We ran PBEsol ΔSCF on r²SCAN geometries on an Al atom (bonded to 4 O at 1.77 to 1.82 Å; 2.1 Å from the defect's centre; 2.5 Å into the amorphous Al2O3 from the electrode's outer plane) at an O vacancy (3.9 Å into the amorphous Al2O3 from the electrode's outer plane) in a stack of amorphous Al2O3 capacitor with Mo(110) electrodes and 6.2 excess O atoms per nm² (remark: atoms' shifts narrowly missed their lab check; one small model of the interface; the stack has a lower, rebuilt form; includes a wider rearrangement of the stack; the oxide's binding energies are probably too high) and found that its Al 2p core-electron binding energy (CEBE) from the Fermi level, with one-line calibration to experiment is 74.82 eV.
When an Al atom (bonded to 8 Ti at 2.85 to 3.13 Å and 1 Hf at 3.30 Å; 1.7 Å from the defect's centre; in the electrode's outer plane) at an O vacancy (1.8 Å into the amorphous HfO2 from the electrode's outer plane) in a stack of amorphous HfO2 layer between (001)-oriented Ti3AlC electrodes is calculated with r²SCAN ΔSCF (remark: atoms' shifts narrowly missed their lab check; one small model of the interface; the stack's own moments are left out), the Al 2p core-electron binding energy (CEBE) from the Fermi level, with one-line calibration to experiment is 72.44 eV.